Simulation summary

Crystal, Space group, Case, observed, Theory, Remark, Electron affinity (EA) [eV]
orthorhombic ordered Cd0.5Hg0.5S0.5Se0.5, Pmn21, "(100) facet, 8.5 Å film", -, DFT-HSE06, -, 4.3
YScSb2, -, "(001) film, about 8 Å thick ({110} on the underlying cubic axes), with P for the outermost Sb", -, DFT-PBEsol, -, 3.5
rhombohedral MgPb4S2Se3, R3m, "(11-20) facet, 4.2 Å film", -, HISS+SOC, "doubtful: the cells may differ in a second way, such as a distortion that only some of them made, so their differences needn't come from the stated change", 3.3
orthorhombic LuScS2Br2, Pmm2, "sheet, 2 layers", -, MS-B86bl, doubtful, 4.2
monoclinic ThZrTiO6, Cm, "(010) facet, 7.8 Å film", -, mBEEF, -, 2.8
orthorhombic EuHfS3, Pnma, "(001) facet, 12.9 Å film", -, HISS, doubtful: this k-mesh is coarse for a metal, 4.0
triclinic CsGaCl3, P-1, "(010) facet, 19.9 Å film", -, HISS+SOC, -, 1.4
rhombohedral lutetium oxide (Lu2O3), R-3c, "(0001) facet, 7.4 Å film", Lu2O3 (Ia-3): electron affinity = 2 eV, HISS, -, 1.0
BaSO4, Pnma, "(100) surface, 13.3 Å film", -, DFT (LDA), -, 0.9
orthorhombic BaSn2O3, Imma, "(001) facet, 10.3 Å film", -, DFT-PBEsol, -, 3.2
CdHg4Se4Te, I-4m2, "(100) surface, 4.4 Å film", -, DFT-r2SCAN, -, 4.1
orthorhombic CaBi2O4, Fdd2, "(010) facet, 6.0 Å film", -, DFT-HSE06, -, 2.4
hexagonal perovskite barium nickelate, -, "(11-20) facet, 5.6 Å film", -, vdW-DF2, -, 3.7
In2Ga2Se3Te, Pm, "sheet, 3 layers", -, vdW-DF2, doubtful, 5.7
BeZn4S5, R3m, "(11-20) surface, 7.4 Å film", -, DFT-HSE06, -, 3.0
La3ScO6, Amm2, "(010) surface, 4.7 Å film", -, DFT-PBEsol, -, 2.7
triclinic AuSbS2, P-1, "(010) facet, 11.6 Å film", -, DFT-HSE06, -, 4.2
SrZnO2, Pnma, "(010) surface, 5.0 Å film", -, DFT-r2SCAN, -, 2.6
Rb2PtH6, Fm-3m, "(110) surface, 11.9 Å film", -, sX-LDA, -, 1.7
AgPbAsS3, P21/c, "(001) surface, 10.8 Å film", -, DFT-r2SCAN, -, 3.7
SrAuP, P-6m2, "(11-20) surface, 4.3 Å film", -, DFT-HSE06, -, 2.5
monoclinic ordered SnS1.5Se0.5, C2/m, "sheet, 2 layers", -, rev-vdW-DF2, -, 5.5
MgPbSnSe3, P3m1, "(11-20) surface, 6.2 Å film", -, HSEsol, -, 4.0
monoclinic ordered Mg0.2Cd0.8Se0.2Te0.8, Cm, "(010) facet, 6.8 Å film", -, DFT-r2SCAN, -, 3.6
monoclinic Sr2CaI6, C2/m, "sheet, 2 layers", -, vdW-DF2, -, 2.8
InAl2As3, Pmn21, "(010) surface, 12.4 Å film", -, HLE17, -, 4.4
Ca2MnBr6, -, "neutral antisite Mn on the Ca sublattice in a sheet, 27-atom cell", -, MS1, -, 3.5
manganese orthogermanate (Mn2GeO4), -, "(010) film, about 14 Å thick, with Co for the outermost Mn", -, DFT-HSE06, doubtful, 3.8
Ag2CdSiS3Se, Cm, "(010) surface, 15.7 Å film", -, DFT-r2SCAN, -, 4.5
monoclinic RhNbO4, P2/c, "(010) facet, 17.1 Å film", -, r²SCAN+D3(BJ), -, 5.8
monoclinic Zr4SnSe10, C2/m, "sheet, 1 layer", -, HSE12s, -, 5.3
tetragonal AgHg2AlS4, I-42m, "(100) facet, 11.5 Å film", -, HISS, -, 4.7